DFT results

compound; space group; functional; remark; energy of formation [eV/atom]
trigonal Ta₂PtAl₃; P3m1, trigonal; SevenNet-0 (machine-learned potential); doubtful: it relaxed to a cell whose proportions differ from the given one's by over 8%; -0.4
monoclinic InGaNAs; Pm, monoclinic; HSE06; doubtful: it includes the strain energy of another functional's geometry; 0.0